Simulation summary

At the r2SCAN on HSE06 geometries level, Hf on Al's site next to interstitial H in wurtzite AlN [P63mc] (charge +1, spin 1/2, about Cs symmetry, nucleus: Al with 4 N at 1.88 to 1.90 Å, 3.63 Å from the atom with the most spin) (remark: this charge is never the stable one; the isotropic part lacks core polarization) shows an isotropic ²⁷Al hyperfine coupling a of 8.81 MHz and an axial ²⁷Al hyperfine coupling b (A∥ = a + 2b) of 0.85 MHz.